[r2SCAN] Ga2O3 (amorphous), H on metal at interstitial H (charge -1) (remark: such values missed their lab check, which had only other elements; a learned potential made the glass; some sites aren't minima in HSE06; some sites include a lasting rearrangement of the glass; most sites probably have a lower form): ²H quadrupole coupling e²qQ/h (C_Q), average magnitude over 16 sites = 0.077 MHz, minimum magnitude of the ²H quadrupolar coupling constant C_Q over 16 sites = 0.043 MHz, unsigned quadrupolar coupling C_Q of the ²H nucleus, greatest value among 16 sites = 0.105 MHz, 1σ dispersion in the magnitude of C_Q (e²qQ/h) for ²H over 16 sites = 0.016 MHz, size of the quadrupole coupling C_Q of ²H (mean over the 9 sites where it's bonded to 1 Ga) = 0.078 MHz, size of the quadrupole coupling C_Q of ²H (mean over the 7 sites where it's bonded to 2 Ga) = 0.075 MHz
[HSE06 on r2SCAN geometries] amorphous InGaZnO4 (cooled at 270 K/ps), H on metal at an O vacancy holding two H (charge +2) (remark: such values missed their lab check, which had only other elements; a learned potential made the glass; some sites include a lasting rearrangement of the glass): ²H quadrupole coupling e²qQ/h (C_Q), average magnitude over 8 sites = 0.073 MHz, minimum magnitude of the ²H quadrupolar coupling constant C_Q over 8 sites = 0.054 MHz, unsigned quadrupolar coupling C_Q of the ²H nucleus, greatest value among 8 sites = 0.088 MHz, 1σ dispersion in the magnitude of C_Q (e²qQ/h) for ²H over 8 sites = 0.011 MHz
[r2SCAN] a-InZnO (In:Zn = 2:1), H on metal at interstitial H (charge -1) (remark: such values missed their lab check, which had only other elements; a learned potential made the glass; some sites aren't minima in HSE06; most sites probably have a lower form): ²H quadrupole coupling e²qQ/h (C_Q), average magnitude over 8 sites = 0.054 MHz, minimum magnitude of the ²H quadrupolar coupling constant C_Q over 8 sites = 0.033 MHz, unsigned quadrupolar coupling C_Q of the ²H nucleus, greatest value among 8 sites = 0.084 MHz, 1σ dispersion in the magnitude of C_Q (e²qQ/h) for ²H over 8 sites = 0.018 MHz, size of the quadrupole coupling C_Q of ²H (mean over the 4 sites where it's bonded to 2 In) = 0.048 MHz, size of the quadrupole coupling C_Q of ²H (mean over the 3 sites where it's bonded to 1 In and 1 Zn) = 0.061 MHz
[LAK on r2SCAN geometries] amorphous In-Ga-Zn oxide (In:Ga:Zn = 2:1:1), H on metal at an O vacancy holding two H (charge +2) (remark: such values missed their lab check, which had only other elements; a learned potential made the glass; some sites include a lasting rearrangement of the glass): ²H quadrupole coupling e²qQ/h (C_Q), average magnitude over 7 sites = 0.053 MHz, minimum magnitude of the ²H quadrupolar coupling constant C_Q over 7 sites = 0.027 MHz, unsigned quadrupolar coupling C_Q of the ²H nucleus, greatest value among 7 sites = 0.086 MHz, 1σ dispersion in the magnitude of C_Q (e²qQ/h) for ²H over 7 sites = 0.025 MHz